Relaxed structures from a DFT study of these cases:
- an N vacancy with added F near the interface of Si3N4 on the polar faces of Al0.25Ga0.75N
- an N vacancy near the interface of Si3N4 on the polar faces of Al0.25Ga0.75N

They can include metastable forms and reference structures, such as a clean host or a free molecule. Learned potentials proposed many of the starting structures, and made any amorphous part.

A periodic cell (Al20FGa55H21N145Si50), relaxed in HSE06:
292
Lattice="11.4786 0 0 -0.4415 11.4701 0 -0.3003 -0.2072 23.7841" pbc="T T T"
H 7.326 10.302 0.017
N 10.195 1.199 0.469
N 0.034 6.631 0.523
N 9.167 4.408 0.67
N 6.991 1.975 0.797
N 3.827 2.712 0.828
N 0.746 3.523 0.83
N 6.088 5.022 0.76
N 2.125 8.897 0.842
N 10.564 9.68 0.826
N 4.302 11.073 0.768
N 8.306 7.37 0.917
N 5.247 8.038 0.915
N 1.636 0.412 0.953
N 3.1 5.803 0.959
N 7.476 10.415 1.006
Ga 8.743 2.496 1.242
Al 0.406 1.676 1.35
Ga 10.141 7.856 1.332
Al 9.255 10.967 1.323
Ga 6.541 0.266 1.417
Ga 3.363 0.89 1.434
Ga 5.686 3.186 1.393
Ga 10.947 4.872 1.388
Ga 7.832 5.571 1.439
Ga 1.786 7.047 1.366
Al 0.841 10.186 1.422
Ga 2.576 4.092 1.454
Al 4.764 6.264 1.453
Ga 6.99 8.627 1.547
Ga 3.903 9.325 1.495
N 9.235 10.93 3.238
N 0.363 1.748 3.268
N 8.799 2.508 3.251
N 10.968 4.84 3.302
N 10.109 7.835 3.292
N 0.868 10.069 3.328
N 6.537 0.195 3.368
N 3.501 0.947 3.38
N 5.67 3.314 3.353
N 2.581 4.046 3.4
N 7.833 5.541 3.363
N 4.835 6.321 3.373
N 1.739 7.106 3.365
N 3.906 9.313 3.42
N 6.958 8.606 3.453
Ga 1.694 0.439 3.916
Ga 10.105 1.234 3.943
Ga 7.006 2.004 3.925
Al 3.049 5.822 3.913
Ga 10.555 9.64 3.934
Ga 3.912 2.747 3.984
Ga 0.808 3.513 3.958
Ga 9.208 4.28 3.95
Al 6.099 5.048 3.974
Ga -0.026 6.6 3.989
Ga 8.34 7.334 3.98
Al 5.226 8.071 4.016
Al 2.147 8.846 3.995
Ga 7.463 10.426 3.976
Ga 4.354 11.136 4.033
N 3.016 5.83 5.84
N 1.707 0.447 5.89
N 10.109 1.211 5.897
N 7.002 1.946 5.899
N 3.913 2.738 5.926
N 0.788 3.529 5.913
N 9.263 4.289 5.902
N 6.129 5.032 5.861
N -0.016 6.546 5.937
N 8.353 7.35 5.915
N 5.212 8.118 5.896
N 2.178 8.842 5.896
N 10.549 9.638 5.885
N 7.439 10.441 5.93
N 4.384 11.119 5.983
Al 6.563 0.2 6.533
Ga 8.776 2.485 6.513
Ga 5.686 3.248 6.532
Ga 2.584 4.038 6.51
Al 10.998 4.788 6.517
Ga 7.892 5.554 6.51
Ga 4.791 6.306 6.51
Al 1.74 7.081 6.483
Ga 10.131 7.86 6.538
Ga 6.996 8.629 6.518
Al 3.91 9.353 6.519
Ga 3.467 0.952 6.56
Ga 0.397 1.722 6.554
Ga 0.843 10.132 6.554
Ga 9.229 10.9 6.558
N 6.556 0.202 8.438
N 11.014 4.768 8.409
N 1.756 7.077 8.369
N 3.943 9.315 8.408
N 3.441 0.984 8.523
N 0.432 1.676 8.524
N 8.777 2.485 8.456
N 5.656 3.276 8.493
N 2.633 3.987 8.468
N 7.858 5.557 8.452
N 4.854 6.297 8.467
N 10.14 7.889 8.476
N 6.975 8.606 8.467
N 0.859 10.17 8.528
N 9.236 10.887 8.515
Ga 9.224 4.295 9.022
Ga -0.006 6.58 9.021
Al 5.241 8.071 9.021
Ga 10.104 1.215 9.117
Ga 7 1.985 9.094
Al 3.92 2.742 9.095
Ga 0.866 3.491 9.113
Al 6.137 5.025 9.054
Ga 3.049 5.792 9.073
Ga 8.366 7.364 9.063
Ga 2.174 8.838 9.102
Ga 7.444 10.395 9.095
Ga 4.328 11.117 9.061
Al 1.734 0.433 9.165
Ga 10.581 9.652 9.23
N 9.223 4.303 10.947
N 0.061 6.581 10.93
N 5.216 8.063 10.904
N 3.929 2.747 10.995
N 6.178 4.997 10.957
N 3.014 5.801 11.013
N 8.429 7.413 10.987
N 4.279 11.03 11.003
N 1.707 0.429 11.093
N 10.077 1.276 11.065
N 7.053 1.969 11.064
N 0.849 3.454 11.102
N 2.196 8.784 11.067
N 7.437 10.4 11.059
N 10.586 9.702 11.257
Ga 11.012 4.822 11.496
Ga 6.475 0.158 11.599
Al 0.37 1.682 11.642
Al 8.796 2.575 11.584
Ga 5.691 3.222 11.626
Ga 7.918 5.643 11.55
Ga 4.813 6.249 11.553
Ga 6.979 8.587 11.56
Al 3.934 9.246 11.592
Ga 3.495 0.953 11.693
Al 1.739 7.032 11.658
Ga 2.618 4.029 11.763
Ga 10.244 7.827 11.81
Ga 9.142 10.994 11.765
Ga 0.958 10.092 11.864
H 0.237 1.51 13.222
H 3.733 1.126 13.289
N 6.066 0.029 13.425
N 8.876 3.016 13.387
N 10.845 5.145 13.419
N 6.742 8.271 13.434
F 9.088 8.836 13.427
N 8.247 5.951 13.454
N 4.969 6.058 13.459
N 1.523 7.06 13.536
N 2.913 4.226 13.646
N 3.981 8.686 13.561
N 5.54 3.134 13.725
N 8.973 0.075 13.811
N 1.486 9.781 13.822
H 0.01 4.48 13.869
Si 9.191 4.634 13.918
Si -0.156 6.835 13.947
H 4.234 9.607 13.949
H 6.507 3.375 13.963
Si 8.172 7.568 14.002
Si 5.337 7.583 14.061
Si 4.502 4.613 14.213
H 0.425 2.629 14.313
Si 2.351 8.328 14.317
Si 5.545 1.353 14.439
H 9.273 11.059 14.358
Si 6.919 11.233 14.5
Si 8.778 1.781 14.567
N 0.528 3.364 15.023
Si 2.141 3.893 15.12
Si 0.849 10.601 15.105
N 7.202 1.424 15.155
N 1.492 0.803 15.367
N 10.625 10.67 15.52
N 9.187 4.365 15.579
N 3.338 2.738 15.709
N 8.408 7.892 15.687
N 4.613 0.469 15.765
N 10.048 1.862 15.762
N -0.427 6.829 15.765
N 5.623 7.658 15.765
N 6.544 10.198 15.783
N 4.66 4.829 15.943
Si 10.581 3.474 16.017
N 2.759 8.058 16.021
Si -0.141 0.829 16.117
Si 2.983 1.178 16.143
H 9.056 5.154 16.196
N 1.911 5.259 16.228
Si 6.966 8.61 16.29
Si 9.778 7.601 16.692
N 1.233 10.036 16.746
Si 4.493 3.345 16.845
Si 4.319 7.94 16.769
Si 5.223 10.879 16.776
H 6.367 2.057 16.916
Si 0.45 5.788 16.946
Si 3.396 5.396 17.048
Si -0.417 10.222 17.14
N 11.033 4.244 17.446
Si 2.459 9.179 17.441
N 4.196 9.591 17.385
N 5.647 2.36 17.578
H 6.776 6.063 17.675
N -0.188 0.336 17.844
N 2.55 1.36 17.788
N 10.247 8.929 17.759
N 9.37 6.45 17.893
N 6.807 0.129 18.027
N 4.009 6.701 17.953
N 7.038 8.777 17.998
N 3.451 4.011 18.057
H 1.985 0.628 18.189
N 0.569 6.773 18.392
H 8.709 2.167 18.54
Si 7.904 6.01 18.62
Si 7.331 10.371 18.723
Si 2.638 2.734 18.796
Si 10.037 3.91 18.888
Si 5.873 1.289 19.007
N 9.625 2.23 18.973
N 8.329 4.45 19.178
Si 10.539 6.53 19.183
N 2.076 8.854 19.177
Si 10.331 0.7 19.267
N 8.942 10.685 19.34
Si 10.071 9.305 19.465
Si 6.467 8.13 19.563
Si 4.235 6.283 19.668
N 4.953 -0.055 19.81
N 1.264 3.036 19.821
Si 1.564 7.273 19.761
N 10.908 5.003 19.907
N 3.783 2.302 19.98
N 5.39 4.915 20.022
N 2.519 5.867 20.11
N 7.472 6.867 20.079
N 9.865 7.779 20.139
N 4.862 7.93 20.115
N 6.373 2.5 20.212
N 6.61 9.758 20.162
Si 7.079 4.074 20.28
N 2.11 0.324 20.359
N -0.061 9.898 20.414
Si 1.687 10.067 20.418
Si 1.094 4.668 20.454
Si 4.87 3.374 20.607
Si 4.754 9.747 20.647
Si 3.743 0.737 20.654
Si 1.101 1.605 20.903
H -0.42 10.71 20.929
N 10.962 0.939 20.99
Si 8.669 7.375 21.301
H 0.111 8.225 21.328
N 0.663 7.37 21.378
N 3.113 9.894 21.513
Si 7.237 10.092 21.759
N 8.354 0.275 22.021
N 7.33 4.33 22.021
N 0.746 4.832 22.168
N 9.524 6.034 22.201
N 8.177 8.741 22.159
N 5.508 10.147 22.247
N 4.046 0.94 22.33
N 4.492 3.644 22.266
H 7.552 0.82 22.354
Si 9.793 1.254 22.373
N 1.649 2.3 22.389
N 10.092 3.035 22.377
H 5.445 6.138 22.394
Si -0.19 6.244 22.48
Si 8.941 4.407 22.679
Si 5.749 4.749 22.789
Si 4.033 10.828 22.802
Si 3.405 2.413 22.892
Si 0.352 3.353 22.89
H 1.894 8.682 23.606
H 10.22 9.458 23.588
H 7.953 7.323 23.691
H 4.978 7.884 23.68

A periodic cell (Al20FGa55H21N145Si50), relaxed in HSE06:
292
Lattice="11.4786 0 0 -0.4415 11.4701 0 -0.3003 -0.2072 23.7841" pbc="T T T"
H 7.325 10.297 0.016
N 10.195 1.197 0.467
N 0.034 6.631 0.525
N 9.168 4.408 0.671
N 6.991 1.973 0.794
N 3.828 2.71 0.83
N 0.746 3.522 0.83
N 6.089 5.021 0.764
N 2.125 8.895 0.844
N 10.565 9.678 0.827
N 4.302 11.07 0.768
N 1.637 0.41 0.949
N 8.307 7.368 0.918
N 5.247 8.036 0.917
N 3.101 5.802 0.957
N 7.476 10.413 1.005
Ga 8.741 2.495 1.246
Ga 10.141 7.855 1.338
Al 9.255 10.964 1.325
Ga 6.542 0.265 1.419
Ga 3.362 0.888 1.438
Al 0.407 1.674 1.352
Ga 5.687 3.183 1.397
Ga 10.947 4.87 1.392
Ga 7.833 5.57 1.445
Ga 1.787 7.045 1.371
Al 0.841 10.185 1.425
Ga 2.578 4.091 1.458
Al 4.764 6.262 1.457
Ga 3.903 9.322 1.498
Ga 6.99 8.625 1.55
N 9.235 10.928 3.238
N 0.363 1.746 3.268
N 8.799 2.506 3.251
N 10.968 4.838 3.304
N 10.109 7.833 3.294
N 0.868 10.067 3.329
N 6.537 0.193 3.367
N 3.5 0.944 3.381
N 5.67 3.311 3.355
N 2.581 4.044 3.401
N 7.833 5.539 3.366
N 4.835 6.318 3.375
N 1.739 7.103 3.367
N 3.906 9.31 3.422
N 6.958 8.604 3.455
Ga 1.693 0.436 3.921
Ga 10.104 1.231 3.946
Ga 7.005 2.001 3.931
Al 3.049 5.819 3.919
Ga 10.554 9.638 3.938
Ga 3.912 2.744 3.988
Ga 0.808 3.51 3.962
Ga 9.208 4.277 3.956
Al 6.099 5.045 3.979
Ga -0.027 6.598 3.994
Ga 8.339 7.332 3.986
Al 5.227 8.068 4.02
Al 2.146 8.844 3.999
Ga 7.463 10.424 3.98
Ga 4.355 11.133 4.036
N 3.016 5.827 5.843
N 1.706 0.443 5.893
N 10.107 1.208 5.896
N 7.002 1.942 5.902
N 3.912 2.735 5.927
N 0.787 3.526 5.914
N 9.262 4.285 5.905
N 6.128 5.028 5.864
N -0.018 6.543 5.941
N 8.352 7.348 5.92
N 5.212 8.115 5.899
N 2.177 8.839 5.898
N 10.547 9.635 5.886
N 7.438 10.439 5.931
N 4.384 11.116 5.984
Al 6.564 0.197 6.54
Ga 8.776 2.48 6.521
Ga 5.686 3.244 6.537
Ga 2.583 4.033 6.514
Al 10.997 4.784 6.521
Ga 7.892 5.551 6.515
Ga 4.792 6.303 6.514
Al 1.739 7.077 6.486
Ga 10.13 7.859 6.546
Ga 6.997 8.628 6.526
Al 3.91 9.35 6.523
Ga 3.467 0.948 6.562
Ga 0.394 1.719 6.558
Ga 0.839 10.128 6.558
Ga 9.227 10.897 6.565
N 6.556 0.198 8.441
N 11.013 4.765 8.412
N 1.755 7.072 8.371
N 3.943 9.311 8.409
N 3.44 0.98 8.521
N 0.428 1.674 8.522
N 8.776 2.478 8.461
N 5.655 3.271 8.496
N 2.632 3.982 8.47
N 7.857 5.552 8.456
N 4.854 6.293 8.47
N 10.138 7.889 8.483
N 6.976 8.605 8.473
N 0.853 10.163 8.53
N 9.233 10.885 8.516
Ga 9.222 4.287 9.027
Ga -0.009 6.577 9.024
Al 5.242 8.069 9.024
Ga 10.102 1.205 9.135
Ga 7 1.979 9.102
Al 3.919 2.737 9.098
Ga 0.864 3.486 9.115
Al 6.136 5.019 9.059
Ga 3.049 5.787 9.075
Ga 8.364 7.36 9.068
Ga 2.172 8.835 9.098
Ga 7.447 10.396 9.116
Ga 4.33 11.115 9.066
Al 1.731 0.429 9.158
Ga 10.569 9.656 9.249
N 0.06 6.575 10.933
N 5.217 8.058 10.907
N 3.928 2.741 10.997
N 9.222 4.297 10.95
N 6.176 4.99 10.962
N 3.015 5.795 11.016
N 8.427 7.406 10.992
N 4.276 11.027 11.003
N 1.697 0.423 11.074
N 10.081 1.272 11.073
N 7.052 1.965 11.071
N 0.85 3.45 11.104
N 2.196 8.778 11.065
N 7.436 10.399 11.071
N 10.573 9.703 11.272
Ga 11.01 4.815 11.497
Ga 6.474 0.155 11.62
Al 0.368 1.675 11.636
Al 8.8 2.563 11.595
Ga 5.69 3.212 11.629
Ga 7.919 5.635 11.552
Ga 4.814 6.245 11.553
Ga 6.982 8.59 11.558
Al 3.936 9.246 11.585
Ga 3.481 0.942 11.698
Al 1.74 7.025 11.654
Ga 2.62 4.021 11.763
Ga 10.243 7.828 11.801
Ga 0.947 10.09 11.827
Ga 9.117 11.019 11.888
H 0.273 1.51 13.224
H 3.616 1.093 13.28
N 6.027 0.018 13.441
N 8.902 3.008 13.392
N 10.85 5.139 13.425
N 6.75 8.264 13.436
F 9.106 8.819 13.447
N 8.251 5.939 13.457
N 4.97 6.053 13.461
N 1.528 7.05 13.536
N 3.987 8.68 13.56
N 8.944 0.09 13.742
N 5.543 3.126 13.741
N 2.913 4.224 13.651
N 1.494 9.767 13.808
H 0.018 4.475 13.864
Si 9.193 4.619 13.922
Si -0.155 6.829 13.942
H 4.244 9.607 13.937
H 6.512 3.374 13.97
Si 8.175 7.554 14.002
Si 5.343 7.578 14.059
Si 4.504 4.608 14.215
H 0.424 2.633 14.307
Si 2.363 8.313 14.308
Si 5.605 1.351 14.468
Si 8.812 1.699 14.503
Si 6.957 11.223 14.45
H 9.81 10.578 14.94
N 0.533 3.343 15.043
Si 2.142 3.895 15.124
Si 0.912 10.599 15.089
N 7.232 1.41 15.165
N 1.513 0.785 15.394
N 10.653 10.684 15.517
N 9.184 4.372 15.585
N 3.335 2.748 15.724
N 8.413 7.894 15.689
N 4.629 0.483 15.78
N 10.058 1.848 15.758
N -0.425 6.828 15.768
N 5.627 7.656 15.765
N 6.555 10.2 15.768
N 4.66 4.837 15.947
Si 10.566 3.471 16.014
N 2.76 8.06 16.02
Si -0.093 0.897 16.143
Si 3.018 1.187 16.157
H 9.071 5.168 16.194
N 1.909 5.26 16.233
Si 6.966 8.618 16.282
Si 9.774 7.585 16.692
N 1.216 10.022 16.729
Si 4.325 7.943 16.767
Si 5.244 10.881 16.762
H 6.379 2.07 16.916
Si 4.501 3.356 16.851
Si 0.447 5.784 16.948
Si 3.396 5.402 17.048
Si -0.403 10.221 17.185
N 11.029 4.24 17.445
Si 2.463 9.177 17.432
N 4.195 9.6 17.374
N 5.659 2.372 17.581
H 6.775 6.062 17.676
N -0.178 0.339 17.84
N 2.557 1.367 17.793
N 10.229 8.936 17.751
N 9.368 6.449 17.9
N 6.812 0.133 18.025
N 4.006 6.708 17.954
N 7.037 8.781 17.995
N 3.456 4.021 18.064
H 2.058 0.614 18.236
N 0.563 6.778 18.392
H 8.74 2.156 18.468
Si 7.9 6.007 18.623
Si 7.33 10.373 18.719
Si 2.643 2.745 18.801
Si 10.036 3.911 18.887
Si 5.88 1.293 19.003
N 9.625 2.227 18.961
N 8.329 4.449 19.182
Si 10.538 6.527 19.188
N 2.07 8.861 19.166
Si 10.329 0.705 19.276
N 8.945 10.69 19.333
Si 10.06 9.305 19.471
Si 6.468 8.133 19.56
Si 4.236 6.285 19.667
N 4.954 -0.051 19.806
N 1.265 3.041 19.82
Si 1.562 7.276 19.757
N 10.907 5.001 19.909
N 3.78 2.307 19.987
N 5.391 4.917 20.024
N 2.518 5.872 20.108
N 7.471 6.87 20.079
N 9.863 7.779 20.14
N 4.863 7.934 20.112
N 6.372 2.499 20.216
N 6.614 9.762 20.16
Si 7.081 4.071 20.284
N 2.112 0.326 20.355
N -0.062 9.905 20.398
Si 1.69 10.07 20.416
Si 1.094 4.672 20.457
Si 4.87 3.377 20.611
Si 4.756 9.751 20.643
Si 3.747 0.74 20.655
Si 1.105 1.611 20.902
H -0.419 10.718 20.915
N 10.964 0.944 20.985
Si 8.666 7.375 21.303
H 0.105 8.225 21.327
N 0.661 7.373 21.375
N 3.113 9.895 21.508
Si 7.236 10.096 21.759
N 8.354 0.278 22.017
N 7.332 4.331 22.023
N 0.746 4.834 22.169
N 9.524 6.036 22.201
N 8.18 8.746 22.156
N 5.507 10.15 22.243
H 7.551 0.825 22.346
N 4.045 0.94 22.33
N 4.494 3.645 22.269
Si 9.792 1.256 22.38
N 1.65 2.303 22.389
N 10.093 3.035 22.376
H 5.447 6.138 22.396
Si -0.19 6.246 22.485
Si 8.942 4.408 22.682
Si 5.75 4.748 22.795
Si 4.032 10.828 22.803
Si 3.407 2.413 22.895
Si 0.353 3.354 22.892
H 1.895 8.679 23.609
H 10.22 9.455 23.59
H 7.953 7.318 23.693
H 4.978 7.879 23.682
